Calculated properties

With r2SCAN+rVV10, we obtain for C8H18BBr2NO2 (space group P-1, No. 2) an elastic constant (C11) of 22.5 GPa, an elastic constant (C12) of 7.5 GPa, an elastic constant (C13) of 4.6 GPa, an elastic constant (C22) of 19.4 GPa, an elastic constant (C23) of 5.2 GPa and an elastic constant (C33) of 15.6 GPa.

Calculations on S8Zr5 (space group C2/m, No. 12) with r2SCAN yield an elastic constant (C46) of -5.9 GPa.

Calculations on Co6InTi5 (space group Cmmm, No. 65) with r2SCAN yield an elastic constant (C44) of 97.8 GPa, an elastic constant (C55) of 103 GPa and an elastic constant (C66) of 88.4 GPa.

With r2SCAN, we obtain for AuCu3Ti4 (space group P4mm, No. 99) an elastic constant (C11) of 257 GPa, an elastic constant (C12) of 63.4 GPa, an elastic constant (C13) of 122 GPa, an elastic constant (C33) of 210 GPa, an elastic constant (C44) of 84.9 GPa and an elastic constant (C66) of 37.4 GPa.

With r2SCAN+rVV10, we obtain for Al2As3In (space group Cc, No. 9) an elastic constant (C46) of -11.9 GPa.

Calculations on Mg2CdS3 (space group Fdd2) with r2SCAN yield an elastic constant (C44) of 29.5 GPa, an elastic constant (C55) of 29.6 GPa and an elastic constant (C66) of 10.7 GPa.

Calculations on CaInYZn (space group P4mm, No. 99) with r2SCAN yield an elastic constant (C11) of 72.1 GPa, an elastic constant (C12) of 33.7 GPa, an elastic constant (C13) of 37.7 GPa, an elastic constant (C33) of 73.1 GPa, an elastic constant (C44) of 42.8 GPa and an elastic constant (C66) of 46.8 GPa.

Calculations on CaCu6Ga6 (space group Immm) with r2SCAN yield an elastic constant (C44) of 51.0 GPa, an elastic constant (C55) of 66.7 GPa and an elastic constant (C66) of 62.1 GPa.

Calculations on Ni2O8SrV2 (space group I41cd, No. 110) with r2SCAN+U yield an elastic constant (C11) of 174 GPa, an elastic constant (C12) of 72.8 GPa, an elastic constant (C13) of 64.1 GPa, an elastic constant (C33) of 149 GPa, an elastic constant (C44) of 54.9 GPa and an elastic constant (C66) of 49.7 GPa.

With r2SCAN+rVV10, we obtain for AsSe6Sn3 (space group P21/m, No. 11) an elastic constant (C46) of 4.9 GPa.

With r2SCAN, we obtain for La6N2SSe3 (space group C2/m, No. 12) an elastic constant (C44) of 58.9 GPa, an elastic constant (C55) of 60.5 GPa, an elastic constant (C66) of 44.8 GPa, an elastic constant (C15) of -19.4 GPa, an elastic constant (C25) of 19.6 GPa and an elastic constant (C35) of -0.2 GPa.

With r2SCAN, we obtain for NbO6SrV (space group P3, No. 143) an elastic constant (C11) of 208 GPa, an elastic constant (C12) of 97.4 GPa, an elastic constant (C13) of 52.6 GPa, an elastic constant (C33) of 105 GPa, an elastic constant (C44) of 40.2 GPa and an elastic constant (C14) of -7.4 GPa.

With r2SCAN, we obtain for tarbuttite (HO5PZn2) an elastic constant (C45) of 8.5 GPa, an elastic constant (C46) of 13.2 GPa and an elastic constant (C56) of -0.6 GPa.

Calculations on Ga2SSeTe (space group Cc, No. 9) with r2SCAN+rVV10 yield an elastic constant (C11) of 58.8 GPa, an elastic constant (C12) of 15.8 GPa, an elastic constant (C13) of 17.6 GPa, an elastic constant (C22) of 35.9 GPa, an elastic constant (C23) of 30.3 GPa and an elastic constant (C33) of 89.4 GPa.

With r2SCAN+rVV10, we obtain for WMoSe3S (space group P-6m2) an elastic constant (C11) of 207 GPa, an elastic constant (C12) of 47.8 GPa, an elastic constant (C13) of 11.0 GPa, an elastic constant (C33) of 48.5 GPa and an elastic constant (C44) of 15.7 GPa.

Calculations on In4MgSc3 (space group I4/mmm, No. 139) with r2SCAN yield an elastic constant (C11) of 120 GPa, an elastic constant (C12) of 31.3 GPa, an elastic constant (C13) of 47.3 GPa, an elastic constant (C33) of 116 GPa, an elastic constant (C44) of 48.0 GPa and an elastic constant (C66) of 47.4 GPa.

With r2SCAN+U, we obtain for CaCrLaO6W (space group Pc, No. 7) an elastic constant (C11) of 268 GPa, an elastic constant (C12) of 185 GPa, an elastic constant (C13) of 115 GPa, an elastic constant (C22) of 259 GPa, an elastic constant (C23) of 108 GPa and an elastic constant (C33) of 348 GPa.

Calculations on Ga5Mg5Pd2 (space group C2/m, No. 12) with r2SCAN yield an elastic constant (C46) of 15.8 GPa.

Calculations on Er2Ge5Ru3 (space group Ibam, No. 72) with r2SCAN yield an elastic constant (C44) of 91.1 GPa, an elastic constant (C55) of 59.4 GPa and an elastic constant (C66) of 69.7 GPa.

Calculations on NTa3Zn2 (space group P4132, No. 213) with r2SCAN yield an elastic constant (C11) of 389 GPa, an elastic constant (C12) of 142 GPa and an elastic constant (C44) of 140 GPa.

With r2SCAN, we obtain for InNdZn (space group P63/mmc, No. 194) an elastic constant (C11) of 146 GPa, an elastic constant (C12) of 38.3 GPa, an elastic constant (C13) of 39.7 GPa, an elastic constant (C33) of 81.6 GPa and an elastic constant (C44) of 55.3 GPa.

Calculations on Sn3Te3Se (space group P21/m) with r2SCAN+rVV10 yield an elastic constant (C11) of 57.0 GPa, an elastic constant (C12) of 38.8 GPa, an elastic constant (C13) of 13.4 GPa, an elastic constant (C22) of 73.2 GPa, an elastic constant (C23) of 22.3 GPa and an elastic constant (C33) of 76.7 GPa.

Calculations on Ag2Ba2Sr (space group P4/mbm, No. 127) with r2SCAN yield an elastic constant (C11) of 29.7 GPa, an elastic constant (C12) of 14.5 GPa, an elastic constant (C13) of 16.8 GPa, an elastic constant (C33) of 31.6 GPa, an elastic constant (C44) of 13.7 GPa and an elastic constant (C66) of 10.3 GPa.

Calculations on Ca2La2N3 (space group C2/m, No. 12) with r2SCAN yield an elastic constant (C46) of 1.1 GPa.